Calculated properties

Within hybrid DFT (HSE06), LiAlO2 [I41/amd] is found to have a theoretical min. direct gap of 8.37 eV, a crystal density of 3.54 g cm⁻³ and an energy above the convex hull of competing phases of 34 meV/atom. Experimentally, LiAlO2 (I41/amd) has a density of 3.51 g/cm³ (δ). TlAgS [Pnma] was studied in hybrid DFT (HSE06), where its theoretical min. direct gap equals 1.43 eV. Ca2SbO3(OH)3 [P63cm] was studied in hybrid DFT (HSE06), where its theoretical min. direct gap equals 5.09 eV and its theoretical SOC-corrected band gap equals 5.02 eV. K2CeBr6 [P-31m] was studied in hybrid DFT (HSE06), where its theoretical min. direct gap equals 2.62 eV. tetragonal AlNaTe2 [I4/mcm] was studied in hybrid DFT (HSE06), where its theoretical min. direct gap equals 2.06 eV. Within hybrid DFT (HSE06), orthorhombic TlSb3O4I2 [Amm2] is found to have a theoretical min. direct gap of 2.71 eV. trigonal Sr7Ge2Te2S7 [P3m1] was studied in hybrid DFT (HSE06), where its theoretical min. direct gap equals 1.09 eV. rhombohedral LiSmC2O6 [R-3] was studied in hybrid DFT (HSE06) (remark: 4f levels left out), where its theoretical min. direct gap equals 6.74 eV. ZnAlSbSe [Pmm2] was studied in hybrid DFT (HSE06), where its theoretical min. direct gap equals 1.23 eV, its crystal density equals 4.64 g cm⁻³ and its energy above the convex hull of competing phases equals 27 meV/atom. Within hybrid DFT (HSE06), orthorhombic MoO2Cl2·H2O [Pmn21] is found to have a theoretical min. direct gap of 3.49 eV. tetragonal GaBN2 [I-42d] was studied in hybrid DFT (HSE06), where its theoretical min. direct gap equals 4.23 eV, its crystal density equals 5.49 g cm⁻³ and its energy above the convex hull of competing phases equals 236 meV/atom. Within hybrid DFT (HSE06), tetragonal SrN6 [I4/mcm] is found to have a theoretical min. direct gap of 4.21 eV. Within DFT (r2SCAN), rhombohedral TbNa3Cl6 [R-3] (remark: 4f levels left out) is found to have a theoretical min. direct gap of 6.03 eV. Within hybrid DFT (HSE06), orthorhombic Sc2Te3 [Fddd] is found to have a theoretical min. direct gap of 0.60 eV and a theoretical SOC-corrected band gap of 0.25 eV. tetragonal TaO2F [P-4m2] was studied in hybrid DFT (HSE06), where its theoretical min. direct gap equals 4.84 eV and its crystal density equals 6.51 g cm⁻³. Experimentally, TaO2F (Pm-3m) has an optical gap of 4.1 eV (powder, diffuse reflectance). Within hybrid DFT (HSE06), RaSbO3 [Fm-3m] is found to have a theoretical min. direct gap of 2.70 eV. rock-salt LaP was studied in hybrid DFT (HSE06), where its theoretical min. direct gap equals 0.53 eV. Within hybrid DFT (HSE06), LiNO3·H2O [P1] is found to have a theoretical min. direct gap of 5.67 eV. orthorhombic Ag2NaKCl4 [Cmmm] was studied in hybrid DFT (HSE06), where its theoretical min. direct gap equals 2.92 eV. ilmenite-type SnTiO3 [R-3] was studied in hybrid DFT (HSE06), where its theoretical min. direct gap equals 2.65 eV. Within hybrid DFT (HSE06), monoclinic Ba2SrNbO6H [Cm] is found to have a theoretical min. direct gap of 5.05 eV. Within hybrid DFT (HSE06), NaTl2BiF6 [Fm-3m] is found to have a theoretical min. direct gap of 4.99 eV. monoclinic RbGeF3 [P21/m] was studied in hybrid DFT (HSE06), where its theoretical min. direct gap equals 4.64 eV. Within hybrid DFT (HSE06), rhombohedral GaCaCl3 [R-3] is found to have a theoretical min. direct gap of 4.59 eV.